{"formula": "HfO2", "sg": "Pca21", "case": "N on O's site, charge 0, spin 1/2, on the O site with 3 Hf at a mean 2.10 Å, about C1 symmetry, nucleus: Hf with 6 O at 2.04 to 2.23 Å and 1 N at 2.18 Å, 2.18 Å from the atom with the most spin", "xc": "hybrid DFT (HSE06)", "remark": "the electron may be partly the host's own; the isotropic part lacks core polarization", "hafnium-177 hyperfine interaction tensor eigenvalue closest to zero [MHz]": -16.2, "hafnium-177 hyperfine interaction tensor eigenvalue with the middle absolute value [MHz]": -17.4, "hafnium-177 hyperfine interaction tensor eigenvalue farthest from zero [MHz]": -18.9}